Simulation summary

ZnPS₃, neutral S vacancy (site 2 of 3) in a sheet, 30-atom cell, μi = μi(pure element) / DFT-LDA (remark: doubtful: it includes the strain energy of another functional's geometry) / formation enthalpy: 1.76 eV
HfTi₄NbN₆ (space group Pm, monoclinic), neutral N vacancy (next to 1 Hf and 5 Ti), 24-atom cell, μi = μi(pure element) / DFT (PBEsol) / formation enthalpy: 2.81 eV
Zr₃Nb₂CN₄ (space group Cm, monoclinic), neutral Zr vacancy (site 2 of 3), 30-atom cell, μi = μi(pure element) / r2SCAN meta-GGA / formation enthalpy: 2.13 eV
Ga4AlP2As3 (space group P1), neutral P vacancy (next to 4 Ga), 30-atom cell, from the pure elements / mBEEF (remark: doubtful: it includes the strain energy of another functional's geometry) / formation enthalpy: 3.83 eV
In₄Al₃Sb₇ (space group Imm2, orthorhombic), neutral In vacancy (site 1 of 2), 28-atom cell, μi = μi(pure element) / DFT (PBEsol) (remark: doubtful) / formation enthalpy: 2.37 eV
Ca₃Pd₂Ag (space group P4/mmm, tetragonal), neutral Pd vacancy, 24-atom cell, μi = μi(pure element) / r2SCAN+SOC (remark: doubtful: it includes the strain energy of another functional's geometry) / formation enthalpy: 1.31 eV
Al₄HfZr₂C₆ (space group R3m, rhombohedral), neutral Hf vacancy, 52-atom cell, μi = μi(pure element) / MACE-MPA-0 (machine-learned potential) / formation enthalpy: 7.02 eV
GeRhTe₃, neutral antisite Rh on the Te sublattice in a sheet, 30-atom cell, μi = μi(pure element) / HSE06 hybrid DFT (remark: doubtful: it includes the strain energy of another functional's geometry) / formation enthalpy: 2.90 eV
Mo₆CoPt (space group P4/mmm, tetragonal), neutral interstitial C atom, 32-atom cell, μi = μi(pure element) / DFT (PBEsol) / formation enthalpy: -0.69 eV
Fe15Co (space group Pm-3m), neutral Fe vacancy (site 4 of 4), 32-atom cell, Fe-rich / DFT (PBEsol) / formation enthalpy: 2.48 eV
Zr₂Sn₂PtS₁₀ (space group P3m1, trigonal), neutral S vacancy (site 7 of 10), 45-atom cell, μi = μi(pure element) / DFT-LDA (remark: doubtful: it includes the strain energy of another functional's geometry) / formation enthalpy: 1.69 eV
MoBiF₆ (space group R3̄, rhombohedral), neutral antisite Bi on the Mo sublattice, 32-atom cell, μi = μi(pure element) / r2SCAN meta-GGA / formation enthalpy: 0.30 eV
HfTi₂VSi₈ (space group P1, triclinic), neutral antisite vanadium on the Si sublattice (next to 2 Hf, 2 Si and 4 Ti), 36-atom cell, μi = μi(pure element) / PET-MAD-S 1.6 (machine-learned potential) / formation enthalpy: 1.09 eV
Sn₃Br₂I₄ (space group P3̄m1, trigonal), neutral I vacancy (site 2 of 2), 36-atom cell, μi = μi(pure element) / rVV10 / formation enthalpy: 2.74 eV
CdZn₆Te₇ (space group R3m, rhombohedral), neutral Te vacancy (site 3 of 7), 42-atom cell, μi = μi(pure element) / PET-OMAD-S (machine-learned potential) / formation enthalpy: 3.22 eV
ScTiCu4Al2 (space group Fddd), neutral Cu vacancy, 32-atom cell, from the pure elements / MS-PBEl (remark: doubtful: it includes the strain energy of another functional's geometry) / formation enthalpy: 0.94 eV